First-principles data

Q: What does transition-state theory on r2SCAN+rVV10 (no better than guessing on published processes) give for the initial uptake of RuO4 after the inhibitor N,N-dimethylaniline (100 Pa; a layer with a one-molecule gap in each cell wherever it stays) on bare TiN(100) versus amorphous SiO$_{2}$ with 4.1 OH per nm² (under 10 Pa of precursor) (remark: this method missed its lab check on sticking probabilities; first steps on ideal surfaces, not a film's selectivity; one patch of a glass that a learned potential made; the limits are for a further step that takes 1 s or no time; the slab has a lower form; this approach missed its lab check on selectivity)?
A: The lower bound on log10 of the TiN(100):SiO$_{2}$ uptake-rate ratio at 150 °C is 11.3, the lower bound on log10 of the TiN(100):SiO$_{2}$ uptake-rate ratio at 250 °C is 10.0, the lower bound on log10 of the TiN(100):SiO$_{2}$ uptake-rate ratio at 350 °C is 9.1, the upper end of the estimated range of log10 of the TiN(100)-to-SiO$_{2}$ uptake rate ratio at 150 °C is 23.4, the upper end of the estimated range of log10 of the TiN(100)-to-SiO$_{2}$ uptake rate ratio at 250 °C is 22.0 and the upper end of the estimated range of log10 of the TiN(100)-to-SiO$_{2}$ uptake rate ratio at 350 °C is 21.1.